(110) cubic TiIrCoSi surface in F4̄3m, 6.3 Å film | LDA (remark: not the ground state) | electron work function: 4.7 eV
Ga2AlP3 in Pm, neutral Al vacancy (site 2 of 2), 24-atom cell, from the pure elements | r2SCAN | defect formation enthalpy ΔHf: 5.2 eV
cubic Cu₂In in Fd3̄m, indium-site gallium, 1 in 8 | r2SCAN | lattice parameter along the a axis: 7.026 Å | average bond length at the dopant site (16 nearest neighbors): 2.920 Å | ΔV/V (per-atom volumes): -1.281 %
monoclinic Sc₄AgAuHgAl in C2/m | LDA | N(E) within ~0.4 eV of EF: 0.878 states/eV per atom
Bi2MoO6 in P42/mnm, Sn substituting for Bi, 25% Sn | PBE0 (remark: doubtful) | theoretical maximum gap around the Fermi energy: 1.505 eV | theoretical E_gap (HOMO-LUMO): 1.505 eV; vs measured: undoped Bi2MoO6 (Pca21): band gap = 2.8 eV
(100) tetragonal BaSrRu₂O₆ surface in I4̄2m, 5.6 Å film | PBEsol | net magnetization: 0.0 μ_B/atom
rhombohedral ZrS₂ in R3̄m, atomically thin sheet, 3 layers | rVV10 | energy of cleavage: 0.4 J/m²
monoclinic LuWN₃ in C2/c | SevenNet-l3i5 (machine-learned potential) | arithmetic mean of the Voigt and Reuss shear moduli: 39.38 GPa | aggregate Young's modulus Y (VRH): 105.5 GPa | max. Γ phonon freq. (computed cell): 945.8 1/cm | Poisson's ratio (Voigt–Reuss–Hill average): 0.340 | polycrystalline longitudinal elastic wave velocity vl: 4.312 km s⁻¹ | vt (polycrystal): 2.125 km s⁻¹
monoclinic Ag₈Si in C2/m | r2SCAN (remark: doubtful) | N(E) within ~0.4 eV of EF: 0.254 states/eV per atom
GaAl3As4 in I-42m, Si substituting for Al (site 1 of 2), 1 in 15 | r2SCAN (remark: doubtful) | ΔE_sub: 2.2 eV
Zr₂Ge, (101)-cut slab, about 10 Å thick, with Fe for the outermost Ge | AM05 | electron work function: 3.0 eV
monoclinic La₂TaNbO₈ in P2, lanthanum-site zirconium (site 1 of 2), 1 in 4 | r2SCAN | ΔE_sub: 2.2 eV